r2SCAN+rVV10 predicts that the reaction O-MoCl4* + NH3 → O-MoCl3(NH2)* + HCl (co-reactant's ligand exchange; following O-H* + MoCl5 → O-MoCl4* + HCl; the grafted Mo is bonded to one O of the surface) on α-cristobalite SiO2(101) with 4.9 single silanols per nm² (1.63 nm² cell) has a length of the new Mo-N bond in the product of 1.89 Å.